Computed values

The 11 O atoms (those within 4 Å of the defect) at an O vacancy (charge 0; the missing O was bonded to 3 In and 1 Zn; nearest metals In at 2.2 Å, In at 2.3 Å, Zn at 2.4 Å, Zn at 3.2 Å and Zn at 3.2 Å) in amorphous mixed oxide of indium, gallium and zinc in the atomic proportions 2:1:3 was studied in r2SCAN meta-GGA (remark: not checked against measurements; a learned potential made the glass; it may ionize in a larger cell; includes a lasting rearrangement of the glass), where its mean O 1s binding energy shift in the initial-state approximation, relative to the same atoms without the defect equals 0.10 eV. Within r2SCAN meta-GGA, the 21 O atoms (those within 4 Å of the defect) at an O vacancy with one H 4.0 Å away (charge -1; as H on metal; the missing O was bonded to 2 In and 2 Zn; the metals nearest to the vacant site are Ga at 1.6 Å, In at 1.6 Å, Zn at 2.1 Å, Ga at 3.2 Å and Zn at 3.4 Å) in amorphous mixed oxide of indium, gallium and zinc in the atomic proportions 3:1:1 (remark: not checked against measurements; a learned potential made the glass; it may ionize in a larger cell; metals trap two of the electrons, and in HSE06 such forms are almost never as stable as charge +1; without the cell's charged background, about 0.2 eV higher per unit of positive charge) is found to have a mean O 1s binding energy shift in the initial-state approximation, relative to the same atoms without the defect of -0.18 eV. The 13 non-hydroxyl O atoms (those within 4 Å of the defect) at interstitial H (charge +1; as a hydroxyl; nearest metals Zn at 2.3 Å, Zn at 2.4 Å, Zn at 2.5 Å, Zn at 2.8 Å and In at 3.3 Å) in amorphous In-Zn oxide (In:Zn = 1:3) was studied in r2SCAN meta-GGA (remark: not checked against measurements; a learned potential made the glass; includes a lasting rearrangement of the glass; without the cell's charged background, about 0.2 eV higher per unit of positive charge), where its mean O 1s binding energy shift in the initial-state approximation, relative to the same atoms without the defect equals 0.09 eV. Within r2SCAN meta-GGA, the 10 non-hydroxyl O atoms (those within 4 Å of the defect) at interstitial H (charge -1; as a hydroxyl; nearest metals Zn at 2.2 Å, In at 2.4 Å, Zn at 2.4 Å, Zn at 2.7 Å and Zn at 3.0 Å) in amorphous mixed oxide of indium, gallium and zinc in the atomic proportions 1:1:2 (remark: not checked against measurements; a learned potential made the glass; it may ionize in a larger cell; metals trap two of the electrons, and in HSE06 such forms are almost never as stable as charge +1; without the cell's charged background, about 0.2 eV higher per unit of positive charge) is found to have a mean O 1s binding energy shift in the initial-state approximation, relative to the same atoms without the defect of -0.09 eV. Within r2SCAN meta-GGA, the 13 O atoms (those within 4 Å of the defect) at an O vacancy (charge +2; the missing O was bonded to 3 In and 1 Zn; nearest metals In at 2.3 Å, Zn at 2.4 Å, In at 2.7 Å, In at 2.8 Å and In at 3.0 Å) in amorphous indium-zinc oxide (2:1 In:Zn) (remark: not checked against measurements; a learned potential made the glass; includes a lasting rearrangement of the glass; without the cell's charged background, about 0.2 eV higher per unit of positive charge) is found to have a mean O 1s binding energy shift in the initial-state approximation, relative to the same atoms without the defect of 0.41 eV. The 16 O atoms (those within 4 Å of the defect) at an O vacancy holding one H (charge -1; as H on metal; the missing O was bonded to 3 Ga; nearest metals Ga at 1.4 Å, Ga at 1.7 Å, Ga at 2.1 Å, Ga at 3.1 Å and Ga at 3.5 Å) in amorphous Ga2O3 was studied in r2SCAN meta-GGA (remark: not checked against measurements; a learned potential made the glass; metals trap two of the electrons; without the cell's charged background, about 0.2 eV higher per unit of positive charge), where its mean O 1s binding energy shift in the initial-state approximation, relative to the same atoms without the defect equals -0.20 eV. Within r2SCAN meta-GGA, the 14 O atoms (those within 4 Å of the defect) at an O vacancy (charge +2; the missing O was bonded to 3 Ga; nearest metals Ga at 2.5 Å, Ga at 3.3 Å, Zn at 3.3 Å, Zn at 3.4 Å and Ga at 3.5 Å) in amorphous gallium-zinc oxide (2:1 Ga:Zn) (remark: not checked against measurements; a learned potential made the glass; includes a lasting rearrangement of the glass; without the cell's charged background, about 0.2 eV higher per unit of positive charge) is found to have a mean O 1s binding energy shift in the initial-state approximation, relative to the same atoms without the defect of 0.15 eV. The 13 non-hydroxyl O atoms (those within 4 Å of the defect) at interstitial H (charge -1; as a hydroxyl; nearest metals Ga at 2.5 Å, Ga at 2.5 Å, Ga at 2.6 Å, Ga at 2.6 Å and Ga at 2.9 Å) in amorphous In-Ga oxide (In:Ga = 1:5) was studied in r2SCAN meta-GGA (remark: not checked against measurements; a learned potential made the glass; metals trap two of the electrons, and in HSE06 such forms are almost never as stable as charge +1; includes a lasting rearrangement of the glass; without the cell's charged background, about 0.2 eV higher per unit of positive charge), where its mean O 1s binding energy shift in the initial-state approximation, relative to the same atoms without the defect equals -0.07 eV. The 12 O atoms (those within 4 Å of the defect) at an O vacancy (charge +2; the missing O was bonded to 2 In and 1 Ga; nearest metals In at 2.0 Å, Ga at 2.1 Å, In at 2.7 Å, Zn at 3.1 Å and Ga at 3.1 Å) in amorphous mixed oxide of indium, gallium and zinc in the atomic proportions 4:1:1 was studied in r2SCAN meta-GGA (remark: not checked against measurements; a learned potential made the glass; without the cell's charged background, about 0.2 eV higher per unit of positive charge), where its mean O 1s binding energy shift in the initial-state approximation, relative to the same atoms without the defect equals 0.17 eV.